Computed values

formula  symmetry  case  method  remark  basal-plane resistivity due to electron-phonon scattering at 300 K [micro-ohm cm]  phonon-limited electrical resistivity ρ_c at 300 K [micro-ohm cm]  EPC constant λ  electronic mean free path ℓ at 300 K [nm]
Hf₂Nb₂VN₅  P3m1  -  DFT (r2SCAN)  -  32.01  318.8  0.442  5.626
Nb₄Ti₃Mo₂  P-3m1  in the Nb₄W₃Mo₂ lattice  DFT (r2SCAN)  doubtful  60.16  59.41  1.135  1.482
Hf₂PdSb₃  P-4m2  -  DFT-PBEsol  -  29.57  185.8  0.549  5.314
ScY₃Ag₂  P4/mmm  in the LaY₃Ag₂ lattice  DFT (r2SCAN)  -  46.01  152.3  0.541  2.714